First-principles data

| Crystal | Case | Method | Remark | Result |
|---|---|---|---|---|
| AlH(CH<sub>3</sub>)I* → AlH(CH<sub>3</sub>)* + I*, Al/Cu-terminated η2-CuAl(001), axes b < c < a | - | rev-vdW-DF2 | - | stretched Al-I bond length in the TS geometry (bond breaking) 3.31 angstrom; TS imaginary mode frequency with a frozen slab (absolute value) 97 cm⁻¹; ZPE correction to E<sub>a</sub>,fwd -0.01 eV |
| reaction AlI* → Al* + I* on Al/Rh-terminated RhAl(110) precovered with 8.9 O per nm² | supercell area of 1.01 nm² | rev-vdW-DF2 | the surface itself rearranges; may include a further rebuilding of the surface | stretched Al-I bond length in the TS geometry (bond breaking) 2.97 angstrom; TS imaginary mode frequency with a frozen slab (absolute value) 6 cm⁻¹; q<sub>Bader</sub>(ads) at the TS 1.99 e; ZPE correction to E<sub>a</sub>,fwd 0.00 eV |